Computed values

Task: estimate the PBEsol result for SiSn [R3m].
Answer: density of states within about 0.4 eV of the Fermi level 0.143 states/eV per atom